DFT results

We ran r²SCAN+rVV10 on Tl4Y3PuSe8 (R-3m) and found that its formation energy from the elements is -1.55 eV atom⁻¹.
We ran DFT (r2SCAN) on Ba2InSn3 (Cm) and found that its formation energy from the elements is -0.67 eV atom⁻¹.
We ran DFT (r2SCAN) on LaPdGe2Si (I4mm) and found that its formation energy from the elements is -0.71 eV atom⁻¹.
We ran DFT (r2SCAN) on Au2Ge2Bi (I4/mmm) and found that its formation energy from the elements is 0.17 eV atom⁻¹.
When ScNb4Mn5 (P4/mmm) is calculated with DFT (r2SCAN), the formation energy from the elements is 0.05 eV atom⁻¹.
We ran DFT (r2SCAN) on YMg2Au4Sn (R-3m) and found that its formation energy from the elements is -0.57 eV atom⁻¹.
We ran DFT (r2SCAN) on BaPt2P2 (P4/nmm) and found that its formation energy from the elements is -0.89 eV atom⁻¹.
When Sr3Pd6Sb5 (Pmmn) is calculated with DFT (r2SCAN), the formation energy from the elements is -0.83 eV atom⁻¹.